Calculations on rhombohedral SnAu₉Ca₂ [R3̄m] with DFT (r2SCAN) yield a calcium electric field gradient (V_zz) of 0.35 ×10²¹ V/m², an asymmetry parameter η of the Ca EFG tensor of 0.00, a magnitude of the Ca quadrupole coupling constant of 0.341 MHz, a Ca NQR frequency ν_NQR (highest line) of 0.073 MHz, a tin electric field gradient (V_zz) of -11.1 ×10²¹ V/m² and an asymmetry parameter η of the Sn EFG tensor of 0.00.

With DFT (r2SCAN), we obtain for monoclinic Au₃CuSr₃ [C2/m] a copper electric field gradient (V_zz) of 4.96 ×10²¹ V/m², an asymmetry parameter η of the Cu EFG tensor of 0.07, a magnitude of the Cu quadrupole coupling constant of 26.4 MHz and a Cu NQR frequency ν_NQR (highest line) of 13.2 MHz.

With DFT (r2SCAN), we obtain for orthorhombic CuPd₂Mg₃ [Cmmm] a palladium electric field gradient (V_zz) of -1.83 ×10²¹ V/m², an asymmetry parameter η of the Pd EFG tensor of 0.32, a magnitude of the Pd quadrupole coupling constant of 29.2 MHz, a Pd NQR frequency ν_NQR (highest line) of 8.59 MHz, a copper electric field gradient (V_zz) of 0.74 ×10²¹ V/m² and an asymmetry parameter η of the Cu EFG tensor of 0.25.

Calculations on Ho2ReB6 [Pbam] with DFT (r2SCAN) yield a rhenium electric field gradient (V_zz) of 10.6 ×10²¹ V/m², an asymmetry parameter η of the Re EFG tensor of 0.27, a magnitude of the Re quadrupole coupling constant of 497 MHz and a Re NQR frequency ν_NQR (highest line) of 147 MHz.

With r2SCAN+rVV10, we obtain for tetragonal WNa₂S₄ [I4̄2m] a sodium electric field gradient (V_zz) of -0.90 ×10²¹ V/m², an asymmetry parameter η of the Na EFG tensor of 0.36, a magnitude of the Na quadrupole coupling constant of 2.25 MHz, a Na NQR frequency ν_NQR (highest line) of 1.15 MHz, a tungsten electric field gradient (V_zz) of -4.98 ×10²¹ V/m² and an asymmetry parameter η of the W EFG tensor of 0.00.

Calculations on La5MgAl4 [P4/mmm] with DFT (r2SCAN) yield a magnesium electric field gradient (V_zz) of 0.59 ×10²¹ V/m², an asymmetry parameter η of the Mg EFG tensor of 0.00, a magnitude of the Mg quadrupole coupling constant of 2.84 MHz and a Mg NQR frequency ν_NQR (highest line) of 0.852 MHz.

Calculations on rhombohedral HgCaO₂ [R3̄m] with DFT (r2SCAN) yield a calcium electric field gradient (V_zz) of 2.38 ×10²¹ V/m², an asymmetry parameter η of the Ca EFG tensor of 0.00, a magnitude of the Ca quadrupole coupling constant of 2.35 MHz, a Ca NQR frequency ν_NQR (highest line) of 0.504 MHz, an oxygen electric field gradient (V_zz) of 13.4 ×10²¹ V/m² and an asymmetry parameter η of the O EFG tensor of 0.00.

Calculations on triclinic VRb₂Te₂S [P1̄] with r2SCAN+rVV10 yield a vanadium electric field gradient (V_zz) of 7.82 ×10²¹ V/m², an asymmetry parameter η of the V EFG tensor of 0.29, a magnitude of the V quadrupole coupling constant of 9.83 MHz, a V NQR frequency ν_NQR (highest line) of 2.09 MHz, a sulfur electric field gradient (V_zz) of -2.32 ×10²¹ V/m² and an asymmetry parameter η of the S EFG tensor of 0.73.

With DFT (r2SCAN), we obtain for SrIn3 [Cmcm] a strontium electric field gradient (V_zz) of 0.42 ×10²¹ V/m², an asymmetry parameter η of the Sr EFG tensor of 0.36, a magnitude of the Sr quadrupole coupling constant of 3.07 MHz and a Sr NQR frequency ν_NQR (highest line) of 0.506 MHz.

With DFT (r2SCAN), we obtain for cubic BiAuPd₆ [Fm3̄m] a palladium electric field gradient (V_zz) of 8.45 ×10²¹ V/m², an asymmetry parameter η of the Pd EFG tensor of 0.02, a magnitude of the Pd quadrupole coupling constant of 135 MHz, a Pd NQR frequency ν_NQR (highest line) of 40.5 MHz, a gold electric field gradient (V_zz) of 0.00 ×10²¹ V/m² and a bismuth electric field gradient (V_zz) of 0.00 ×10²¹ V/m².

Calculations on monoclinic Sn₃Mn₂O₈ [C2/m] with r2SCAN+U yield a manganese electric field gradient (V_zz) of 2.35 ×10²¹ V/m², an asymmetry parameter η of the Mn EFG tensor of 0.00, a magnitude of the Mn quadrupole coupling constant of 18.8 MHz and a Mn NQR frequency ν_NQR (highest line) of 5.63 MHz.

With DFT (r2SCAN), we obtain for rhombohedral ZnTiHfC [R3m] a carbon electric field gradient (V_zz) of 0.23 ×10²¹ V/m² and an asymmetry parameter η of the C EFG tensor of 0.00.

With r2SCAN+rVV10, we obtain for monoclinic InTl₃Se₂ [C2/m] an indium electric field gradient (V_zz) of -7.65 ×10²¹ V/m², an asymmetry parameter η of the In EFG tensor of 0.66, a magnitude of the In quadrupole coupling constant of 143 MHz and an In NQR frequency ν_NQR (highest line) of 23.0 MHz.

With r2SCAN+U, we obtain for monoclinic NiLi₂P₂O₇ [P2₁] a nickel electric field gradient (V_zz) of 1.70 ×10²¹ V/m², an asymmetry parameter η of the Ni EFG tensor of 0.40, a magnitude of the Ni quadrupole coupling constant of 6.66 MHz and a Ni NQR frequency ν_NQR (highest line) of 3.42 MHz.

Calculations on monoclinic PuRb₂F₇ [C2/c] with r2SCAN+U yield a rubidium electric field gradient (V_zz) of 2.04 ×10²¹ V/m², an asymmetry parameter η of the Rb EFG tensor of 0.73, a magnitude of the Rb quadrupole coupling constant of 6.59 MHz and a Rb NQR frequency ν_NQR (highest line) of 3.58 MHz.

Calculations on orthorhombic C₁₀H₆OS₂ [P2₁2₁2₁] with r2SCAN+rVV10 yield an oxygen electric field gradient (V_zz) of 14.6 ×10²¹ V/m², an asymmetry parameter η of the O EFG tensor of 0.41, a magnitude of the O quadrupole coupling constant of 9.02 MHz and an O NQR frequency ν_NQR (highest line) of 2.62 MHz.